Simulation summary

## TiVC2 (11-20) in R-3m, thickness t = 7.5 Å
PBE results
mean NN distance: 2.025 Å
film thickness (nucleus to nucleus): 6.022 Å
minimum atomic pair distance r_min: 1.920 Å